Computed values

compound	symmetry	case	theory	heat of formation [eV/atom]
V4ZnSi3	P-6c2	-	r2SCAN	-0.33
TiGe	Pnma	spin polarisation off	r2SCAN	-0.63
Y₂TiN₂	I4/mmm	-	r2SCAN	-1.54
Zn₂Sc₂S₅	Cm	-	r²SCAN+rVV10	-1.65
ZnMo₂O₄	Fd3̄m	-	r²SCAN+U	-1.88
KCo₂N₂	I4/mcm	-	r2SCAN	-0.03
Sc₃GaO₄	P3̄m1	-	r2SCAN	-2.95
NbPt3Si	P4/mbm	-	r2SCAN	-0.45
PtO₂(NO₂)(NO₃)	P4₂/m	spin polarisation off	r²SCAN+rVV10	-0.24
Mn₈Al₉Ge₇	P4mm	-	r2SCAN	-0.19
Li₂Sc₄HfV₂N₈	P3m1	-	r2SCAN	-1.68
BeSn₂N₂	P1	-	r²SCAN+rVV10	-0.34
GaRuNbO₆	P1̄	-	r2SCAN	-2.07
Pd₂ScO₄	I4₁/a	-	r2SCAN	-1.73
Sc₂ZrSnO₆	R3	-	r2SCAN	-3.15
AgZn5C3	P-3	-	r2SCAN	0.05
NdVSbO	P4/nmm	-	r2SCAN	-1.83
MoO₃(SeO₂)(NO₂)	I4cm	-	r²SCAN+rVV10	-0.92
La₂NbAg	Fm3̄m	-	r2SCAN	0.23
TiGeO4	P2/c	-	r2SCAN	-2.43
ordered Rb₀.₅Li₀.₅FeO₂	P2₁	-	r²SCAN+U	-1.83
NiGaO₃	P2₁/c	-	r²SCAN+U	-1.46
BaCdO2	I-42d	-	r2SCAN	-1.96
Tl₂YAuS₃	C2/c	-	r²SCAN+rVV10	-1.07
FePdSnGeS₄	P1̄	-	r²SCAN+rVV10	-0.29
KV₂O₅	P4/n	-	r²SCAN+U	-2.44
TiFeGe	Pnma	-	r2SCAN	-0.51
NiCoSnO₅	P1̄	-	r²SCAN+U+rVV10	-1.25
ordered Hf₀.₅Zr₀.₅SnO₃	R3m	-	r²SCAN+rVV10	-2.73
ordered Sn₀.₂₅Ge₀.₂₅Si₀.₅	P6₃mc	-	r2SCAN	0.11
Cs2AuSn	I-4c2	-	r2SCAN	-0.35
ScAlO3	R3c	-	r2SCAN	-3.53